DFT results

With r2SCAN, we obtain for an O atom (bonded to 1 In and 2 Ga; 3.44 Å from the defect) at interstitial H (charge +1; as a hydroxyl; nearest metals In at 2.5 Å, Zn at 2.5 Å, Zn at 2.8 Å, In at 2.9 Å and In at 3.0 Å) in amorphous InGaZnO_x (In/Ga/Zn molar ratio 3/2/1) (remark: such values missed their lab check; a learned potential made the glass) a NQCC C_Q for ¹⁷O of 5.46 MHz and an electric field gradient asymmetry parameter of 0.54.
Calculations on an O atom (bonded to 3 Ga at 1.81 to 1.94 Å) (the lower in coupling of 2 such) in a-InGaO (In:Ga = 1:5) (pristine structure from quench run 3) with HSE06 on r2SCAN geometries (remark: such values missed their lab check; a learned potential made the glass) yield a NQCC C_Q for ¹⁷O of 4.32 MHz.